DFT results

When Tc on Si's site in diamond cubic Si (Fd-3m) (net spin 1 μB at charge 0 and 0 μB at charge -1) is calculated with HSE06 (remark: such values missed their lab check), the Franck–Condon energy E_FC in final charge state 0, from the ground-state geometry of initial charge state -1 is 0.07 eV, the Huang-Rhys parameter for charge state 0, from the relaxed geometry of charge state -1 is 1.8, the effective phonon energy ħΩ in charge state 0, along the 0/-1 configuration coordinate is 36 meV, the Franck–Condon energy E_FC in final charge state -1, from the ground-state geometry of initial charge state 0 is 0.07 eV, the Huang-Rhys parameter for charge state -1, from the relaxed geometry of charge state 0 is 1.8 and the effective phonon energy ħΩ in charge state -1, along the 0/-1 configuration coordinate is 38 meV.
We ran DD-r²SCAN on a germanium substitutional on hafnium (Ge_{Hf}) in HfZrO4 (Pc) (total magnetic moment 1 μB for q = -1 and 0 μB for q = -2) (remark: one charge is never the lowest (negative U); such values missed their lab check) and found that its Franck–Condon energy E_FC in final charge state -1, from the ground-state geometry of initial charge state -2 is 1.32 eV, its Huang-Rhys parameter for charge state -1, from the relaxed geometry of charge state -2 is 27, its effective phonon energy ħΩ in charge state -1, along the -1/-2 configuration coordinate is 45 meV, its Franck–Condon energy E_FC in final charge state -2, from the ground-state geometry of initial charge state -1 is 1.29 eV, its Huang-Rhys parameter for charge state -2, from the relaxed geometry of charge state -1 is 28 and its effective phonon energy ħΩ in charge state -2, along the -1/-2 configuration coordinate is 41 meV.
When a tellurium substitutional on oxygen (Te_{O}) in corundum (Al2O3) (total magnetic moment 1 μB for q = -1 and 0 μB for q = -2) is calculated with r2SCAN (remark: one charge is never the lowest (negative U); from an extrapolated curve; such values missed their lab check), the Franck–Condon energy E_FC in final charge state -2, from the ground-state geometry of initial charge state -1 is 1.42 eV and the Huang-Rhys parameter for charge state -2, from the relaxed geometry of charge state -1 is 20.
When a copper substitutional on titanium (Cu_{Ti}) in rutile TiO2 (P4_2/mnm) (total magnetic moment 4 μB for q = +1 and 3 μB for q = 0) is calculated with HSE06 (remark: the same atoms are lower as another defect; depends on the cell's size; from an extrapolated curve; such values missed their lab check), the Franck–Condon energy E_FC in final charge state +1, from the ground-state geometry of initial charge state 0 is 1.14 eV and the Huang-Rhys parameter for charge state +1, from the relaxed geometry of charge state 0 is 35.
When C on Si's site next to P on Si's site in 4H-SiC (P63mc) (on the quasi-cubic site of Si and the quasi-cubic site of Si, net spin 1 μB at charge 0 and 0 μB at charge -1) is calculated with HISS (remark: one charge is never the lowest (negative U); such values missed their lab check), the Franck–Condon energy E_FC in final charge state 0, from the ground-state geometry of initial charge state -1 is 0.95 eV, the Huang-Rhys parameter for charge state 0, from the relaxed geometry of charge state -1 is 14, the effective phonon energy ħΩ in charge state 0, along the 0/-1 configuration coordinate is 63 meV, the Franck–Condon energy E_FC in final charge state -1, from the ground-state geometry of initial charge state 0 is 0.64 eV, the Huang-Rhys parameter for charge state -1, from the relaxed geometry of charge state 0 is 9.3 and the effective phonon energy ħΩ in charge state -1, along the 0/-1 configuration coordinate is 64 meV.
When Sc on Ga's site next to interstitial F in wurtzite GaN (P63mc) (net spin 1 μB at charge 0 and 0 μB at charge -1) is calculated with DD-r²SCAN (remark: one charge is never the lowest (negative U); from an extrapolated curve; such values missed their lab check), the Franck–Condon energy E_FC in final charge state 0, from the ground-state geometry of initial charge state -1 is 1.12 eV and the Huang-Rhys parameter for charge state 0, from the relaxed geometry of charge state -1 is 48.